First-principles data

| Formula | System | Theory | Remark | Base-10 logarithm of the reaction probability per incident gas molecule at 300 °C, if not blocked by the layer |
|---|---|---|---|---|
| CH₃CH₂OH* dissociation to CH₂CH₂OH* and H* on the Ru(0001) surface at a Cp precoverage of 1.9 nm⁻² | 1.59 nm² cell | harmonic transition-state theory on optB88-vdW//rev-vdW-DF2 | the same calculation in rev-vdW-DF2 missed its lab check on clean surfaces' barriers; any barrier to entering the layer is left out | -4.6 |
| the reaction CH3CH2OH* → CH2CH2OH* + H* on Rh(111) precovered with 2.5 Me-amd per nm² | 1.57 nm² cell, Me-amd: N,N'-dimethylacetamidinate | harmonic transition-state theory on optB88-vdW//rev-vdW-DF2 | the same calculation in rev-vdW-DF2 missed its lab check on clean surfaces' barriers; any barrier to entering the layer is left out | -3.2 |